Simulation summary

[PBE] GaBP₂ (R3m), -1.6% biaxial strain in the (0001) plane: strain normal to the (0001) plane = 0.537 %
[r2SCAN] Cd₂HgF₆ (P-3m1), -1.5% biaxial strain in the (0001) plane: strain normal to the (0001) plane = 2.184 %
[PBE] ScInN2 (P3m1), +1.2% biaxial strain in the (0001) plane: strain normal to the (0001) plane = -1.467 %
[PBEsol] SiC₃ (R3m), +0.75% biaxial strain in the (0001) plane: strain normal to the (0001) plane = -0.155 %